First-principles data

Ge2S2SeTe [No. 156] was studied in r2SCAN+rVV10, where its N(E) within ~0.2 eV of E_F equals 0.381 states/eV per atom.
AsLiRh2 [No. 225] was studied in optB88-vdW, where its N(E) within ~0.2 eV of E_F equals 0.616 states/eV per atom and its avg. Fermi velocity v_F equals 2.521 10⁵ m/s.
Ge2Si3C3Sn2 [P3m1] (+1% biaxial strain in the (0001) plane) was studied in DFT-LDA, where its N(E) within ~0.2 eV of E_F equals 0.162 states/eV per atom.
HfNi2Sb [No. 194] (+3% (11-20) biaxial strain, out-of-plane dimension fixed) was studied in DFT (PBE), where its N(E) within ~0.2 eV of E_F equals 0.707 states/eV per atom, its E_strain equals 25.68 meV per atom and its mean in-plane stress (negative in compression) equals 8.068 GPa.